- amorphous SiO$_2$ with 4.1 OH/nm², tricarbonyl(trimethylenemethane)ruthenium adsorbed on a full inhibitor layer of benzotriazole (bound by benzotriazole + OH* → C6H4N3* + H2O; 2.1 per nm²), less one molecule per cell,, lateral cell area: 1.45 nm²: ωB97M-V//r2SCAN+rVV10 (remark: not checked against measurements; one patch of a glass that a learned potential made; the reference layer relaxed to a lower form; the slab has a lower form) ΔE$_{ads}$ for the molecularly adsorbed state (negative = stable) -0.80 eV
- peroxide defect formed by hole self-trapping (charge state +2) in low-density a-InGaZnO$_4$ (5.24 g/cm³), in a few-Å radius around an O site at the VB edge (original nearest neighbors Zn 1.83 Å, Zn 1.90 Å, In 2.11 Å), E$_F$ at the CB edge, perfect film as reference: DD-PBE0 (remark: a learned potential made the glass; not checked against measurements, and a related check on crystals missed; one site in one model) E^f (q = +2) 5.35 eV
- Si, Pt–Na defect pair (Pt$_\text{Si}$–Na$_\text{i}$), net spin moment: 0 μB for charge +1, 1 μB for charge 0: HISS (remark: the spin is unsure) mass-weighted displacement ΔQ between charge states +1 and 0 2.76 amu^½ Å, largest single-atom relaxation between charge states +1 and 0 0.19 Å
- hydroxylated monoclinic HfO2(-111), with 2.3 terminal OH and 2.3 bridging OH per nm², Hf atom (in C9H17HfN2O3; bonded to 2 N and 5 C, and to 2 O of the surface) of the adsorbed product of the step O-Hf(C5H5)(NMe2)2* + O3 → O-Hf(C5H5)(NMe2)(NMeCH2-OOOH)* (earlier: HfCp(NMe2)3 binds at O-H and loses NMe2 as HNMe2), coverage 0.76 per nm²: HSE06 ΔSCF on r2SCAN+rVV10 geometries (remark: its lab check passed, but had no case like this; its calibration, in a metal, may not carry over; the product may have lower forms; less sure for a transition metal in a compound) binding energy E$_b$ of the hafnium 4f7/2 level with respect to the vacuum level of the surface without adsorbates (calibrated to one measured line) 21.16 eV
- the reaction Ru(CH2CHCHCH2)* → Ru(CH2CHCCH2)* + H* on Ru(10-15): optB88-vdW//rev-vdW-DF2 (remark: the same calculation in rev-vdW-DF2 missed its lab check) forward activation barrier from the adsorbed reactant 1.03 eV
- unmodified copper (111), ordered monolayer of C6H6O (R-OH → RO* + ½ H2, R = phenyl), packing density 3.64 molecules/nm², 1 per supercell: rev-vdW-DF2 (remark: this kind of calculation missed its lab check) monolayer height, measured from the uncoated surface's highest atom to the molecules' highest atom with H omitted 4.7 Å